PET-MAD-S 1.6 (machine-learned potential) predicts that SrCa<sub>3</sub>Hf<sub>4</sub>Sb<sub>8</sub> (R-3m) (at 4 GPa) has a cell volume per atom of 27 A^3/atom. HSE06+D3(BJ) gives TiNb<sub>3</sub>S<sub>4</sub>Se<sub>4</sub> (P3m1) (at 3 GPa) a net spin moment of 0.2 Bohr magnetons per atom.